Crystal & System & Theory & Remark & Energy of the transition state relative to the gas-phase reactant [eV] \\
\hline
surface reaction H2O2(ads) → 2 OH(ads) on Rh(111) with PF3 preadsorbed at a coverage of 3.0 nm⁻² & 1.01 nm² of surface per periodic cell & rev-vdW-DF2 & this method missed its lab check on clean surfaces' barriers; any barrier to entering the layer is left out & -0.59 \\
CH3OH* → CH3O* + H* on Ru(0001) precovered with 2.0 CH2CHCHCH2/nm² & 1.02 nm² of surface per periodic cell & rev-vdW-DF2 & this method missed its lab check on clean surfaces' barriers; any barrier to entering the layer is left out & -0.04 \\
H abstraction step Mo((CH3)3CN)2Cl2* → Mo(CH3C(CH2)(CH3)N)((CH3)3CN)Cl2* + H* on molybdenum(110) at an Zn precoverage of 14.3 nm⁻² & 1.75 nm² of surface per periodic cell & optB88-vdW//rev-vdW-DF2 & the same calculation in rev-vdW-DF2 missed its lab check on clean surfaces' barriers & 0.20 \\
the reaction Ir(MeCp)(cod)* → Ir(cyclo[CCH2CH2CHCHCH2CH2CH])(MeCp)* + H* on Ir(211) precovered with 7.7 NH per nm² & 1.82 nm² cell, cod: 1,5-cyclooctadiene & rev-vdW-DF2 & this method missed its lab check on clean surfaces' barriers; any barrier to entering the layer is left out; DFT didn't follow the whole path & -0.13 \\